Simulation summary

compound  symmetry  system  theory  remark  result
hexagonal Ti$_2$VS$_3$  P6$_3$22, No. 182  -  PET-OMat-S (machine-learned potential)  -  Voigt–Reuss–Hill shear modulus 97.29 GPa; Hill Young's modulus E$_H$ 232.7 GPa; highest zone-center phonon frequency of the computed cell 382.8 cm^-1; TiS–VS mixing energy (P63/mmc endmembers as reference) 5.195 meV/atom; Voigt-Reuss-Hill Poisson ratio ν$_{VRH}$ 0.196; aggregate compressional wave velocity V$_P$ 7.415 km s⁻¹
tetragonal PdAl$_4$Si  I4$_1$/amd, No. 141  (1 1 0) face, 8.4-Å-thick slab  DFT-HSE06  -  work function 4.47 eV
cubic double perovskite strontium aluminum niobate  -  Cu$_{Nb}$, 1 out of 4  DFT-r2SCAN  -  substitution energy 11.98 eV
YZrHCl  R3m  (11-20) surface, 7.0 Å film  DFT-PBEsol  -  electron affinity (EA) 2.86 eV
tetragonal Ta$_2$MoMnRu$_2$  I4mm, No. 107  -  DFT-r2SCAN  -  near-Fermi-level density of states (DOS, window half-width ≈ 0.4 eV) 0.734 states/eV per atom
trigonal Au$_4$In$_3$Sn$_3$  P3m1, No. 156  Cu$_{Au}$ (site 1 of 4), 1 out of 12  DFT-HSE06  -  near-Fermi-level density of states (DOS, window half-width ≈ 0.4 eV) 0.316 states/eV per atom
hexagonal Cr$_5$BSi$_3$  P6$_3$/mcm, No. 193  Ti$_{Cr}$ (8-fold site), 1 out of 20  BEEF-vdW  -  near-Fermi-level density of states (DOS, window half-width ≈ 0.4 eV) 0.890 states/eV per atom; degree of spin polarisation around E$_F$ -3.40 %; largest on-site spin moment 0.661 Bohr magnetons
trigonal BaSrAl$_4$O$_8$  P$\bar{3}$1m, No. 162  Al$_{i}$[0], 42 atoms per supercell  DD-r2SCANH  doubtful  calculated largest spacing between adjacent energy levels near the Fermi level 3.072 eV
monoclinic Hf$_2$SnGeO$_8$  C2/m, No. 12  v$_{O}$[0] (next to 1 Ge and 2 Hf), 36-atom cell, chemical potentials of the pure elements  DFT-HSE06  doubtful: it includes the strain energy of another functional's geometry  ΔE$_f$ 5.45 eV
orthorhombic TiGe$_3$O$_8$  Pmmm, No. 47  Sb$_{Ge}$ (site 2 of 3), 1 out of 9  DFT-r2SCAN  doubtful  substitution energy 1.87 eV
rhombohedral Sc$_4$Pt$_2$AuAg  R$\bar{3}$m, No. 166  -  r2SCAN+SOC  -  near-Fermi-level density of states (DOS, window half-width ≈ 0.4 eV) 0.645 states/eV per atom
orthorhombic TiMoCo$_6$  Pmm2, No. 25  -  DFT-PBEsol  -  near-Fermi-level density of states (DOS, window half-width ≈ 0.4 eV) 1.286 states/eV per atom; degree of spin polarisation around E$_F$ -5.51 %; largest on-site spin moment 0.493 Bohr magnetons
Cs2Rb2HgBi2  R-3m  (11-20) surface, 6.4 Å film  DFT-HSE06  -  electron affinity (EA) 1.51 eV
tetragonal TiTa$_2$W$_5$  I4/mmm, No. 139  v$_{W}$[0] (next to 8 W), 32-atom cell, chemical potentials of the pure elements  DFT-PBEsol  -  ΔE$_f$ 5.09 eV
rhombohedral SrLaAsS  R3m, No. 160  v$_{La}$[0], 28 atoms per supercell  DFT-r2SCAN  -  mean outward displacement of first-shell atoms from the defect site 0.150 Å; max. displacement of host atoms 0.204 Å
tetragonal HfGaAl  P4/nmm, No. 129  (1 0 0) face, 9.6-Å-thick slab  DFT-r2SCAN  -  surface energy 1.78 J/m²